Computed values

r²SCAN+D3(BJ)-ATM predicts that Ta substituting for Mo (next to 6 S) in Mo3ReS6Se2 (Imm2) (1 in 6) has an average DOS within approximately ±0.4 eV of the Fermi level of 0.148 states/eV per atom.